Simulation summary

Compound & Symmetry & Case & Functional & Result \\
\hline
Mg₂FeO₄ & Cmmm & parallel spins & HSEsol & net spin moment 0.3 μB per atom \\
HfMnIrSn & F4̄3m & - & DFT-r2SCAN & volume per atom 16 Å³/atom \\
GeSi₂C₂ & R3m & - & TM & DOS within ~0.2 eV of EF 0.118 states/eV per atom \\
PdNi₂Al & P4/mmm & - & DFT (LDA) & DOS within ~0.2 eV of EF 1.097 states/eV per atom; avg. Fermi velocity vF 2.396 10⁵ m/s; spin polarization ratio near the Fermi energy -12.41 %; largest local magnetic moment (spin contribution) 0.135 Bohr magnetons \\